Computed values

With HSE06 (relaxed in HSE06), we obtain for H_O in low-density a-InGaZnO4 (4.75 g/cm³) (remark: a learned potential made the glass; not checked against measurements) a std. dev. of ΔE_r per H over sites, vacancy filled from H2 gas, charge 0 when empty and +1 when filled, Fermi level at the conduction band minimum of 0.47 eV and a std. dev. of ΔE_r per H over sites, vacancy filled from H2 gas, charge +2 when empty and +1 when filled, Fermi level at the conduction band minimum of 0.44 eV.